DFT results

An atomically thin sheet of ordered Hf<sub>0.75</sub>Zr<sub>0.25</sub>S<sub>0.25</sub>Se<sub>1.75</sub> was studied in MACE-MPA-0 (machine-learned potential), where its heat of formation equals -1.4 eV per atom.
Within DFT-PBE, LaMnZn<sub>2</sub> (space group No. 123) (spin-polarized, FM) is found to have a theoretical band gap E<sub>g</sub> of 0.0 eV.
Within DFT-PBE, silver sesquioxide (space group No. 43) (-1% [001] uniaxial strain) is found to have a direction-averaged hole mass m<sub>h</sub> (harmonic mean) of 3.112 mₑ.
Within MACE-MPA-0 (machine-learned potential), Zr<sub>2</sub>TiTaSi<sub>8</sub> (space group No. 3) is found to have a heat of formation of -0.5 eV per atom.
Cs2CrV4O13 (space group Cm) was studied in PBE+U, where its maximum spin magnetic moment on a single atom equals 2.030 Bohr magnetons.
ordered TiS<sub>1.5</sub>Se<sub>0.5</sub> (space group No. 156) ((0001) in-plane biaxial strain of -1.5%) was studied in rev-vdW-DF2, where its average volume per atom equals 19 A^3/atom.
Within PBE+D3(BJ), MoReSe<sub>4</sub> (space group No. 164) is found to have an electronic density of states near the Fermi level (within about 0.4 eV) of 0.465 states/eV per atom.
Within DFT-r2SCAN, HfZrMoNb<sub>2</sub>N<sub>5</sub> (space group No. 44) is found to have an electronic density of states near the Fermi level (within about 0.2 eV) of 0.344 states/eV per atom.
hexagonal Mo₃ReS₈ (space group P-6m2) (biaxially strained by -1.5% in the (0001) plane) was studied in GFN1-xTB (tight binding) (remark: doubtful: it relaxed to a cell whose proportions differ from the given one's by over 8%), where its average volume per atom equals 17 A^3/atom.
CsKPdF6 (space group F-43m) was studied in DFT (LDA), where its average electron effective mass equals 2.10 mₑ.
Within DFT (LDA), VHI (space group P63/mmc) (at 2 GPa) is found to have an electronic density of states near the Fermi level (within about 0.2 eV) of 1.173 states/eV per atom, a spin polarization near the Fermi level of 100 % and a maximum spin magnetic moment on a single atom of 2.524 Bohr magnetons.
Within HSE06+D3(BJ), an atomically thin sheet of GeSSe (+1% in-plane biaxial strain) (remark: doubtful) is found to have an EA of 5.7 eV.
CoNi<sub>7</sub>Ge<sub>4</sub>Si<sub>4</sub> (space group No. 6) ((010) in-plane biaxial strain of +2%) was studied in DFT-PBEsol, where its electronic density of states near the Fermi level (within about 0.4 eV) equals 0.305 states/eV per atom, its strain energy equals 1.522 meV atom⁻¹ and its average in-plane stress (tensile positive) equals 1.051 GPa.
Within GFN1-xTB (tight binding), Ga<sub>3</sub>P<sub>2</sub>As (space group No. 156) (+0.75% [0001] uniaxial strain) (remark: without LO-TO splitting) is found to have a highest phonon wavenumber at q = 0 (without LO–TO splitting) of 322 cm-1.
Within DFT-PBEsol, PdPtGeSi (space group No. 6) is found to have a heat of formation of -0.6 eV per atom.
Within DFT-r2SCAN, TaMo7N8 (space group P3m1) is found to have an average volume per atom of 10 A^3/atom.
rutile WO2 (space group P42/mnm) (on the lattice of IrO2) was studied in rev-vdW-DF2, where its electronic density of states near the Fermi level (within about 0.2 eV) equals 0.891 states/eV per atom.
Within DFT-PBEsol, diiron arsenide (space group No. 129) (spin-polarized, FM) is found to have an electronic density of states near the Fermi level (within about 0.2 eV) of 0.995 states/eV per atom, a spin polarization near the Fermi level of -73.32 % and a maximum spin magnetic moment on a single atom of 2.191 Bohr magnetons. When Fe2As (Cu2Sb type, P4/nmm) is measured, the ordered moment is 2.05 μB (for Fe, M(II) site).
Within PBE+D4, CsTlBr<sub>3</sub> (space group No. 221) (+3% [110] uniaxial strain) is found to have an electronic density of states near the Fermi level (within about 0.2 eV) of 0.234 states/eV per atom, a strain energy of 1.881 meV atom⁻¹ and a σ<sub>uniaxial</sub> (tensile > 0) of 0.518 GPa.
Within DFT-PBE, a sheet of BiSbSe3 (+2% biaxial strain in its plane) is found to have a theoretical band gap E<sub>g</sub> of 0.5 eV.
Within SevenNet-l3i5+D3(BJ) (machine-learned potential), ordered In<sub>0.25</sub>Ga<sub>0.75</sub>Se (space group No. 156) ((0001) in-plane biaxial strain of -0.5%) is found to have a lowest optical phonon frequency at Γ (imaginary shown as negative) of 17.83 cm-1.
Within r²SCAN+rVV10, AgBiPCl (space group No. 31) (+1.5% [100] uniaxial strain) is found to have an average volume per atom of 24 A^3/atom.
Within DFT (LDA), Au<sub>2</sub>PdSn<sub>3</sub> (space group No. 167) (remark: doubtful: it includes the strain energy of another functional's geometry) is found to have a heat of formation of -0.3 eV per atom.
W<sub>6</sub>MoN<sub>7</sub> (space group No. 8) (-0.5% [010] uniaxial strain) was studied in DFT-PBE, where its average volume per atom equals 10 A^3/atom.